- alpha-Al2O3, Y_Al defect: HSE06 emission FWHM at room temperature for electron capture in charge state +1 0.89 eV
- gas-phase formation of MoClF5 and AlCl2F from MoF6 and AlCl3 via ligand exchange: ωB97X-D3(BJ) singlet TS entropy with respect to the isolated reactants (step 2 of 2, 298 K, 1 bar) -154.6 J/(mol K), zero-point correction to the barrier measured from the separated reactants for step 2 of 2 on the singlet pathway 3.7 kJ mol⁻¹
- Ca2Pt2Ge (C2/c, #15), r2SCAN-relaxed structure, b < c < a: LAK mean Fermi velocity v_F 5.30 ×10⁵ m/s
- α-cristobalite SiO2(101) with 2.4 OSiMe3 and 2.4 OH per nm², etch step (*O)Si(CH3)3 + HF(g) + NH3(g) → (*O)SiF(CH3)2 + CH4(g) + NH3(g) (HF replacing CH3, with NH3 as the proton's relay), 1.63 nm² cell: RPBE//r²SCAN+rVV10 (remark: not checked against measurements; a better way to the gas may need less) energy to desorb both gaseous products -0.29 eV
- amorphous In-Ga-O with In:Ga = 1:5, Ga atom (bonded to 5 O; 3.52 Å from the defect) at interstitial H (charge +1; as a hydroxyl; nearest metals In at 2.4 Å, Ga at 2.5 Å, In at 2.6 Å, Ga at 3.0 Å and Ga at 3.4 Å): LAK on r²SCAN geometries (remark: such values missed their lab check; a learned potential made the glass) quadrupole interaction constant C_Q of the ⁷¹Ga nucleus -12.5 MHz
- amorphous In2O3, O atom (of a hydroxyl; neighbours In at 2.27 Å (which has 6 O), In at 2.33 Å (6 O); H at 0.978 Å; 0.98 Å from the defect) at interstitial H (charge +1; as a hydroxyl; nearest metals In at 2.6 Å, In at 2.8 Å, In at 2.9 Å, In at 3.2 Å and In at 3.3 Å): HSE06 ΔSCF on r²SCAN geometries (remark: a learned potential made the glass; without the cell's charged background, about 0.2 eV higher per unit of positive charge) O 1s core-level binding energy shift relative to the O average in the defect-free film 1.49 eV
- gas-phase dissociative ionization e⁻ + PH2(SiMe3) → PH(SiMe3)⁺ (rearranged) + H + 2 e⁻: B2GP-PLYP-D3(BJ)//ωB97X-D3(BJ) (remark: not checked against measurements) thermodynamic energy threshold E_thr at 0 K 10.57 eV
- gas-phase reaction SbH → Sb + H: ωB97M(2)//PBE0-D3(BJ) bond dissociation enthalpy (BDE) at 298 K 242.9 kJ mol⁻¹
- H-precovered GaN(0001), reaction site excepted, reaction NH3(g) + C2H5* → NH2* + C2H6(g) (exchange with a surface group; the molecule's H atom bonds to the surface group's C atom, and the rest of the molecule stays on the surface) at a surface Ga atom, 0.75 ML H coverage, H on an adjacent Ga, 1.05 nm² surface cell: ωB97M-V//r²SCAN+rVV10 (remark: not checked against measurements) adsorption energy prior to reaction, negative for binding -1.94 eV, reaction energy with both reactants and products at infinite separation -0.58 eV, energy of reaction from isolated reactants to adsorbed products, before any product desorbs -1.10 eV, E_des of the gaseous product 0.53 eV
- TaPd2 (Immm, #71), r2SCAN-relaxed structure, a < b < c: r²SCAN + Boltzmann transport with a constant mean free path (remark: this method missed its lab check; the mean Hall coefficient's sign depends on the scattering that is assumed; so anisotropic that a polycrystal's value can lie far from the mean) low-field Hall coefficient R_0 for H ∥ a at T = 295 K -0.032 ×10⁻¹⁰ m³/C, ordinary Hall coefficient for B ∥ b and ω_cτ ≪ 1 at 295 K (R_H < 0 for electrons) -1.90 ×10⁻¹⁰ m³/C, ordinary weak-field Hall coefficient at 295 K with the field along the c axis (negative for electron-like carriers) 0.233 ×10⁻¹⁰ m³/C, directional mean of the ordinary Hall coefficient for ω_cτ ≪ 1 at 295 K (R_H < 0 for electrons) -0.566 ×10⁻¹⁰ m³/C
- dissociation step *Mo(CO)2 → *Mo(CO) + *CO on N/Mo(110) with 10.7 N atoms per nm² already on the surface, A = 1.12 nm²: rev-vdW-DF2 (remark: the layer has a lower arrangement that the search missed; the barrier may be too high, as the path starts above the reactants' lowest state; the surface itself rearranges; the layer rearranges into a higher form than its reference, and a lower one may exist) length of the breaking Mo-O bond in the transition state 3.06 Å, TS imaginary mode frequency with a frozen slab (absolute value) 57 1/cm, net charge on the adsorbate at the saddle point (Bader partitioning) 0.93 e, ZPE(TS) − ZPE(reactant state) -0.02 eV
- O-vacancy defect in an a-Ga-Zn-O film composition of Ga:Zn = 2:1 (atomic), structure 4, 168 atoms per cell: r²SCAN + transition-state theory (remark: a learned potential made the glass; not checked against measurements) log10 D_eff [cm²/s] (T = 100 °C, E_F = CBM, trapping at q = 0) -22.1, log10 D_eff [cm²/s] (T = 200 °C, E_F = CBM, trapping at q = 0) -17.5, log10 D_eff [cm²/s] (T = 300 °C, E_F = CBM, trapping at q = 0) -14.6, log10 D_eff [cm²/s] (T = 400 °C, E_F = CBM, trapping at q = 0) -12.5